DFT results

BeRu gate on a-HfO2 by r²SCAN with HSE06 band edges (remark: a learned potential made the glass; doubtful) -> barrier height ΦBp 3.71 eV
a-Si0.6Nb0.4O1.6N0.4/GaN heterojunction by r²SCAN with hybrid band edges (remark: a learned potential made the glass) -> hole tunneling barrier 0.530 eV
CaSc gate on a-Al2O3 by r²SCAN with HSE06 band edges (remark: a learned potential made the glass; doubtful) -> barrier height ΦBp 5.13 eV
Re3W gate on a-Al2O3 by r²SCAN with HSE06 band edges (remark: a learned potential made the glass; doubtful) -> barrier height ΦBp 4.22 eV
MoV gate on a-ZrO2 by r²SCAN with HSE06 band edges (remark: a learned potential made the glass; doubtful) -> barrier height ΦBp 3.95 eV
In3Ti gate on a-ZrO2 by r²SCAN with HSE06 band edges (remark: a learned potential made the glass; doubtful) -> barrier height ΦBp 4.02 eV
AlMg gate on a-SiO2 by r²SCAN with HSE06 band edges (remark: a learned potential made the glass; doubtful) -> barrier height ΦBp 5.68 eV
Al3Zn gate on a-HfO2 by r²SCAN with HSE06 band edges (remark: a learned potential made the glass; doubtful) -> barrier height ΦBp 4.37 eV
NbSn on amorphous ZrO2 by r²SCAN with HSE06 band edges (remark: a learned potential made the glass; doubtful) -> barrier height ΦBp 3.65 eV
Zr3Ag on amorphous HfO2 by r²SCAN with HSE06 band edges (remark: a learned potential made the glass; doubtful) -> barrier height ΦBp 4.34 eV
a-Ba0.6Zr0.4O1.4/GaN heterojunction by r²SCAN with hybrid band edges (remark: a learned potential made the glass) -> hole tunneling barrier 0.266 eV
Cu3Co gate on a-SiO2 by r²SCAN with HSE06 band edges (remark: a learned potential made the glass; doubtful) -> barrier height ΦBp 5.10 eV
AlBe gate on a-HfO2 by r²SCAN with HSE06 band edges (remark: a learned potential made the glass; doubtful) -> barrier height ΦBp 4.34 eV
Os gate on a-Al2O3 by r²SCAN with HSE06 band edges (remark: a learned potential made the glass; doubtful) -> barrier height ΦBp 3.87 eV
a-Ti0.6La0.4O1.54N0.17/4H-SiC heterojunction by r²SCAN with hybrid band edges (remark: a learned potential made the glass) -> hole tunneling barrier 1.56 eV
V3Nb gate on a-ZrO2 by r²SCAN with HSE06 band edges (remark: a learned potential made the glass; doubtful) -> barrier height ΦBp 4.12 eV
a-Sr2Ta2O7/4H-SiC heterojunction by r²SCAN with hybrid band edges (remark: a learned potential made the glass) -> hole tunneling barrier 2.72 eV
HfPt gate on a-SiO2 by r²SCAN with HSE06 band edges (remark: a learned potential made the glass; doubtful) -> barrier height ΦBp 5.23 eV
Bi2Te3 monolayer/AuIn2(111) by r²SCAN+rVV10 with HSE06 band edges (remark: this method failed a lab check: a barrier's change between two contacts, against spectra) -> barrier height ΦBp 1.37 eV
BaRu gate on a-ZrO2 by r²SCAN with HSE06 band edges (remark: a learned potential made the glass; doubtful) -> barrier height ΦBp 4.37 eV
a-Ta2Zr2O9/4H-SiC heterojunction by r²SCAN with hybrid band edges (remark: a learned potential made the glass) -> hole tunneling barrier 2.09 eV
La3Si on amorphous ZrO2 by r²SCAN with HSE06 band edges (remark: a learned potential made the glass; doubtful) -> barrier height ΦBp 4.35 eV
a-Zr0.6Y0.4O1.8/GaN heterojunction by r²SCAN with hybrid band edges (remark: a learned potential made the glass) -> hole tunneling barrier 1.15 eV
Co3Ta gate on a-Al2O3 by r²SCAN with HSE06 band edges (remark: a learned potential made the glass; doubtful) -> barrier height ΦBp 4.22 eV
rhombohedral Sb2TeSe2(0001) covered by tetragonal Nb5Se4(110) by r²SCAN+rVV10 with HSE06 band edges (remark: this method failed a lab check: a barrier's change between two metals on one substrate) -> barrier height ΦBp 0.668 eV
Pt3Cr gate on a-HfO2 by r²SCAN with HSE06 band edges (remark: a learned potential made the glass; doubtful) -> barrier height ΦBp 3.08 eV
Bi3Co gate on a-HfSiO4 by r²SCAN with HSE06 band edges (remark: a learned potential made the glass; doubtful) -> barrier height ΦBp 4.46 eV
InRu gate on a-HfO2 by r²SCAN with HSE06 band edges (remark: a learned potential made the glass; doubtful) -> barrier height ΦBp 3.92 eV
monoclinic BiS2(10-1) covered by orthorhombic Cr3C2(101) by r²SCAN+rVV10 with HSE06 band edges (remark: this method failed a lab check: a barrier's change between two metals on one substrate) -> barrier height ΦBp 1.13 eV
cubic CsPbCl3(100) covered by cubic RuAl(100), coincidence cell 3 by r²SCAN+rVV10 with HSE06 band edges (remark: this method failed a lab check: a barrier's change between two metals on one substrate) -> barrier height ΦBp 0.678 eV
Ru3Mo gate on a-Al2O3 by r²SCAN with HSE06 band edges (remark: a learned potential made the glass; doubtful) -> barrier height ΦBp 3.92 eV
ReW gate on a-HfO2 by r²SCAN with HSE06 band edges (remark: a learned potential made the glass; doubtful) -> barrier height ΦBp 3.96 eV